Computed values

r2SCAN run on URh5Al2 in No. 139 finished: volume per atom = 14.6 A^3/atom
r2SCAN run on Ru8Al in No. 139 finished: volume per atom = 13.8 A^3/atom
MACE-MPA-0 (machine-learned potential) run on Ca2RuBiO6 in No. 12 finished: volume per atom = 13.8 A^3/atom
r2SCAN run on HfTiN2O in No. 107 finished: volume per atom = 15.7 A^3/atom